Relaxed structures from a DFT study of amorphous Ti60Si15O25; melt-quenched

They can include metastable forms, forms that only their symmetry keeps from distorting, and reference structures, such as a clean host or a free molecule. Many lattices were held, and may come from another functional. Learned potentials proposed many of the starting structures, and made any amorphous part.

A cell of the glass (35 O, 21 Si and 84 Ti atoms), relaxed in PBEsol with its volume free:
140
Lattice="12.3242 0 0 0 12.3242 0 0 0 12.3242" pbc="T T T"
O 3.979 6.655 0.186
Ti 2.652 11.088 0.425
Ti 5.206 1.232 0.456
Ti 7.712 8.454 0.49
Ti 5.998 11.005 0.509
Ti 0.732 1.063 0.72
Si 0.074 3.714 0.729
Ti 7.81 5.474 0.808
Si 3.964 3.342 0.906
O 0.722 10.223 0.916
O 3.289 9.215 1.123
Ti 10.328 2.136 1.173
O 9.085 3.855 1.249
Ti 2.252 5.381 1.165
O 4.29 11.872 1.226
Ti 5.031 8.287 1.276
Ti 11.875 6.246 1.4
Si 8.389 10.798 1.369
Ti 5.111 5.515 1.51
Ti 11.085 9.355 1.499
Ti 1.529 8.494 1.742
Ti 7.409 2.774 1.775
O 11.684 0.434 1.907
Si 9.524 7.195 1.907
Si 1.897 2.994 2.078
Ti 2.958 0.803 2.199
Ti 0.726 11.241 2.622
Ti 3.967 10.504 2.734
Ti 10.158 11.876 2.743
O 4.951 7.024 2.817
Ti 7.102 0.269 2.981
Ti 6.665 9.828 2.981
Ti 9.369 4.687 3.111
Ti 7.054 7.047 3.072
O 0.188 9.207 3.125
Ti 4.805 2.949 3.185
Ti 12.252 4.362 3.262
Si 9.217 1.78 3.377
Si 6.726 4.552 3.389
Si 1.616 6.45 3.547
Ti 12.136 1.479 3.646
Ti 9.173 9.312 3.657
Ti 11.505 7.466 3.768
Si 4.681 0.602 4.057
Ti 4.196 5.637 4.067
Ti 4.724 8.343 4.272
O 0.757 3.075 4.534
O 3.6 3.848 4.535
Ti 1.753 8.97 4.458
Ti 11.551 10.284 4.532
Ti 2.573 2.078 4.729
Si 9.081 6.928 4.739
O 3.636 9.97 4.724
Ti 2.475 11.67 4.779
Ti 7.293 2.464 4.919
Si 7.942 11.167 5.018
Si 10.006 3.14 5.097
Ti 5.448 10.906 5.308
Ti 1.871 4.594 5.397
Ti 7.158 8.617 5.393
Ti 9.894 0.494 5.532
Ti 7.717 4.949 5.726
Si 0.197 0.006 5.799
Ti 10.654 5.37 6.025
Si 5.695 6.531 6.019
Ti 4.85 3.839 6.23
Ti 0.571 6.931 6.165
Ti 0.098 2.543 6.333
Ti 10.489 8.36 6.328
O 1.942 8.377 6.364
Ti 4.569 0.972 6.645
O 6.152 2.118 6.552
Ti 3.277 6.84 6.592
O 0.221 4.861 6.722
Ti 3.461 9.713 6.738
Si 10.708 10.843 6.965
Ti 7.329 0.506 7.104
Si 2.695 2.686 7.141
Ti 2.188 0.018 7.409
Ti 8.059 7.023 7.383
Ti 0.708 9.746 7.364
Ti 8.19 10.058 7.374
Ti 9.718 2.292 7.452
Si 5.515 11.175 7.845
Si 9.072 4.715 7.909
Ti 5.696 8.56 8.032
Ti 6.908 3.149 8.131
Ti 1.79 5.036 8.146
O 9.32 8.427 8.142
O 2.394 10.513 8.144
O 11.665 2.315 8.219
Ti 11.761 0.38 8.287
Ti 5.493 5.651 8.445
Ti 11.5 4.205 8.481
O 8.218 1.602 8.611
Ti 10.484 6.833 8.789
Ti 9.294 12.11 8.792
O 12.319 5.894 9.046
O 1.185 0.339 9.06
Ti 1.278 2.375 9.124
O 6.819 7.052 9.106
Si 3.533 7.548 9.101
Ti 4.014 3.325 9.216
Ti 10.759 9.488 9.16
O 0.379 9.485 9.349
Ti 0.914 7.55 9.423
Ti 3.759 10.317 9.55
O 5.736 2.37 9.682
Ti 4.807 0.63 9.785
Ti 8.055 8.515 9.848
Ti 6.902 10.99 9.939
Ti 9.081 2.968 9.975
Ti 8.204 5.804 9.99
O 3.054 1.84 10.162
O 4.82 4.875 10.192
O 10.91 3.79 10.387
O 10.164 6.047 10.605
O 8.555 12.002 10.57
Ti 2.139 0.145 10.678
Ti 0.366 4.965 10.823
Ti 3.074 5.644 10.836
Ti 6.409 3.761 10.872
O 2.326 10.354 10.922
Ti 5.676 6.616 10.995
Ti 11.606 2.141 11.146
Si 5.688 9.139 11.115
O 6.112 0.097 11.282
O 8.314 4.314 11.273
Ti 0.561 9.588 11.343
Ti 9.329 10.44 11.406
Ti 3.162 8.427 11.545
Ti 10.314 7.631 11.643
O 9.616 1.761 11.682
Ti 2.177 2.891 11.66
O 10.977 9.54 11.655
Si 0.993 7.163 11.902
Ti 7.951 0.672 12.113
Ti 10.198 4.695 12.105
O 6.839 2.318 12.276
O 6.105 5.089 12.28

A cell of the glass (35 O, 21 Si and 84 Ti atoms), relaxed in PBEsol with its volume free:
140
Lattice="12.3108 0 0 0 12.3108 0 0 0 12.3108" pbc="T T T"
Ti 1.671 3.13 0.042
Ti 1.83 0.394 0.057
O 5.694 9.306 0.126
Ti 8.841 11.612 0.11
Ti 5.948 11.361 0.236
O 12.144 2.471 0.393
Si 6.431 3.675 0.39
Ti 5.756 6.143 0.518
Ti 11.009 6.572 0.657
O 11.719 8.652 0.719
Ti 4.031 1.715 1.026
Ti 11.05 1.067 1.092
O 3.315 3.723 1.074
Si 9.638 4.464 1.098
Ti 2.685 5.633 1.167
Ti 0.076 10.676 1.294
O 10.404 11.173 1.251
O 1.974 1.664 1.522
Ti 9.875 9.206 1.489
Ti 8.513 6.862 1.626
Ti 6.937 1.468 1.74
Ti 11.987 3.886 1.8
Si 2.674 7.948 2.126
Ti 5.421 8.995 2.176
Si 7.552 10.867 2.191
Ti 4.799 3.961 2.433
O 10.463 7.385 2.443
Ti 3.055 10.476 2.388
O 12.084 0.19 2.525
Ti 0.11 8.193 2.611
Ti 7.577 4.287 2.656
Ti 9.641 2.713 2.899
Ti 2.101 3.282 2.884
Si 6.444 6.584 2.943
Ti 1.697 0.348 3.059
Ti 10.049 11.164 3.22
Ti 5.403 12.045 3.219
O 7.79 2.222 3.36
O 0.469 4.666 3.369
Ti 10.632 5.506 3.363
Ti 4.009 6.183 3.509
Ti 7.904 8.773 3.508
Si 3.954 1.761 3.709
Si 0.896 10.155 3.84
Ti 1.454 6.216 3.916
Ti 11.496 1.435 4.008
O 9.062 4.38 4.034
Ti 10.196 8.166 4.313
Ti 6.253 2.306 4.606
Si 4.647 10.091 4.593
Ti 2.788 8.404 4.701
O 10.518 12.148 4.817
O 6.729 0.25 4.852
Ti 8.718 0.878 4.919
Si 5.862 5.026 4.877
Ti 8.292 6.063 4.915
Ti 5.828 7.879 4.986
Ti 0.288 3.911 5.15
Ti 3.513 3.855 5.246
Ti 7.037 10.599 5.301
Ti 1.798 1.508 5.445
Ti 2.528 11.045 5.531
Ti 9.862 3.642 5.631
Ti 0.182 8.235 5.615
Ti 12.23 11.694 5.7
O 8.132 2.559 5.921
Si 11.023 5.944 5.953
Si 8.214 8.355 6.009
Ti 5.156 0.075 6.208
O 3.251 0.427 6.241
Ti 9.702 10.626 6.179
Ti 3.989 6.375 6.277
O 5.634 2.061 6.483
Si 11.779 2.059 6.593
O 9.169 0.307 6.736
Ti 6.88 3.742 6.9
Ti 1.396 5.799 7.014
O 3.115 4.636 7.088
Ti 4.776 9.391 7.249
Ti 6.386 6.761 7.257
Si 2.528 8.236 7.295
O 6.269 10.875 7.281
O 11.345 11.067 7.438
Ti 10.281 7.865 7.495
Ti 9.269 2.076 7.615
O 12.024 8.527 7.566
Ti 1.832 3.023 7.663
Ti 0.828 10.12 7.695
Ti 7.931 11.882 7.933
Ti 8.825 5.53 8.048
Ti 2.841 0.135 8.139
Ti 11.561 4.163 8.118
O 3.417 2.055 8.24
Ti 7.467 9.267 8.243
Ti 0.032 0.391 8.384
Ti 5.37 1.936 8.377
Ti 4.667 4.722 8.505
O 6.739 5.202 8.451
O 0.316 5.912 8.696
O 5.787 8.159 8.682
Ti 10.053 10.503 9.14
O 1.502 11.32 9.094
Ti 5.481 11.701 9.061
Ti 0.774 7.866 9.226
Ti 3.969 7.26 9.255
Si 7.663 1.505 9.497
Si 9.478 3.729 9.717
Si 9.044 7.689 9.695
Ti 2.834 9.781 9.668
Ti 1.594 4.749 9.842
Si 0.55 2.439 9.866
O 3.421 5.39 9.911
O 11.215 11.9 9.873
Ti 10.243 1.263 10.006
O 4.924 3.128 9.985
Ti 6.888 3.912 10.009
Ti 6.655 6.669 10.021
Ti 11.151 6.118 10.067
Ti 3.108 2.077 10.239
Si 7.648 10.847 10.26
Ti 5.536 9.318 10.409
O 2.418 7.888 10.481
Ti 0.354 10.914 10.673
O 5.11 7.233 11.021
Si 3.932 12.126 11.026
Ti 10.912 8.67 11.154
Ti 5.818 1.638 11.269
Ti 11.275 3.774 11.447
Ti 8.696 5.563 11.418
Ti 4.171 4.268 11.504
O 9.9 0.871 11.848
Ti 8.545 2.388 11.973
Si 0.655 5.499 11.993
Ti 7.806 8.922 12.014
O 7.436 6.948 12.134
Ti 1.125 8.103 12.074
Ti 3.806 8.157 12.079
Si 2.499 10.337 12.217
O 0.035 12.123 12.21
O 7.284 0.628 12.282

A cell of the glass (35 O, 21 Si and 84 Ti atoms), relaxed in PBEsol with its volume free:
140
Lattice="12.2986 0 0 0 12.2986 0 0 0 12.2986" pbc="T T T"
Ti 1.402 0.277 0.119
O 9.306 2.883 0.183
Si 10.376 11.516 0.33
Ti 7.862 10.782 0.408
Si 3.379 1.903 0.531
Ti 1.689 7.604 0.618
Si 2.605 10.122 0.588
Ti 2.793 4.397 0.826
O 10.127 5.507 0.989
Ti 5.479 6.106 1.006
Ti 0.022 10.064 1.046
O 3.857 7.4 1.111
Ti 8.787 1.066 1.157
O 6.059 4.07 1.2
Ti 12.26 5.431 1.322
Si 9.948 9.219 1.412
Si 0.501 2.938 1.485
O 1.904 5.92 1.732
O 6.363 7.758 1.717
O 6.912 1.458 1.763
Ti 4.826 9.097 1.77
Ti 11.611 0.756 1.909
Ti 3.78 12.064 1.85
Ti 5.202 2.404 2.111
Ti 10.139 3.551 2.057
Ti 9.793 6.801 2.389
Ti 7.77 8.937 2.503
Ti 6.479 11.843 2.537
Si 0.014 7.79 2.553
Si 1.311 11.782 2.585
Ti 9.383 11.321 2.84
O 8.3 3.886 2.879
Ti 3.386 6.726 2.931
Ti 2.229 1.867 3.018
Ti 6.495 4.556 3.175
O 8.128 7.021 3.231
Ti 1.986 9.499 3.226
Ti 1.67 4.693 3.343
Si 4.024 4.084 3.517
Si 10.017 1.532 3.628
Ti 7.58 2.038 3.602
Ti 6.192 7.204 3.731
Si 4.508 10.593 3.778
Ti 10.931 9.209 4.078
Si 4.455 1.053 4.171
Ti 12.066 3.042 4.157
Ti 11.465 5.854 4.152
Ti 11.808 12.075 4.51
Ti 9.218 4.216 4.676
O 9.996 11.009 4.699
Ti 6.835 9.886 4.791
Ti 1.534 7.576 4.921
Ti 2.457 11.79 4.928
Ti 8.814 7.462 5.059
Ti 4.141 8.52 5.156
Ti 4.295 5.763 5.401
Ti 8.77 0.224 5.509
Ti 2.823 3.109 5.545
Ti 5.765 3.061 5.5
Si 6.982 5.426 5.516
Si 1.18 5.189 5.641
O 10.207 5.888 5.684
Si 0.981 1.488 5.847
Si 0.655 9.968 5.767
O 10.214 8.66 5.868
Ti 5.176 11.662 5.968
O 7.134 11.712 6.126
O 7.902 8.973 6.188
Si 10.819 1.69 6.313
Ti 11.625 7.408 6.524
Ti 10.582 10.575 6.539
Ti 11.222 4.322 6.648
Ti 6.586 7.554 6.742
Ti 3.05 0.763 7.192
Ti 8.569 3.021 7.171
Ti 9.007 5.762 7.303
Si 5.074 9.49 7.339
Ti 2.644 10.021 7.39
O 5.002 0.718 7.493
O 6.474 2.871 7.548
Si 3.436 4.661 7.495
Ti 7.45 10.413 7.554
Ti 6.98 0.859 7.691
Ti 9.261 8.501 7.681
Ti 0.567 12.02 7.663
Ti 5.987 4.957 7.772
O 0.029 3.794 8.107
Ti 4.103 7.101 8.081
O 0.479 7.556 8.117
Ti 1.026 5.563 8.166
Ti 9.661 0.388 8.257
Ti 1.781 2.847 8.325
O 11.067 11.226 8.342
Ti 4.628 2.544 8.458
O 7.97 4.65 8.518
Ti 12.1 9.475 8.485
O 2.599 11.655 8.512
O 6.099 6.819 8.598
O 9.29 6.893 8.901
Ti 4.747 11.52 8.853
Ti 11.267 2.555 9.132
O 8.332 9.641 9.224
Ti 11.203 7.031 9.331
Ti 6.389 8.679 9.509
Si 3.91 9.199 9.532
Ti 6.986 3.341 9.592
Ti 1.788 7.821 9.58
O 1.609 4.373 9.748
Si 1.02 0.936 9.961
Ti 3.359 5.047 10.048
O 10.299 0.98 10.057
Ti 7.352 11.432 10.066
Ti 1.928 10.671 10.246
Ti 11.467 11.591 10.307
Ti 8.475 5.949 10.365
Ti 5.885 6.031 10.463
Ti 3.559 0.916 10.558
Ti 8.644 1.837 10.74
O 5.375 12.168 10.654
O 11.848 3.582 10.8
Ti 9.665 9.46 10.791
Ti 0.549 5.603 10.975
Si 12.212 9.023 10.955
Ti 1.491 3.018 11.207
O 2.234 6.691 11.15
O 6.84 9.788 11.216
O 9.008 7.662 11.338
O 6.789 2.55 11.431
Ti 4.012 7.621 11.445
Ti 10.358 4.487 11.626
Ti 4.937 10.4 11.606
O 7.878 0.246 11.706
Ti 11.143 1.845 11.745
Ti 4.99 3.382 11.653
O 4.31 5.313 11.849
O 7.209 6.015 12.114
Ti 10.799 7.228 12.186
Ti 7.219 8.046 12.186
Ti 5.965 0.837 12.268
Ti 7.655 4.126 12.284
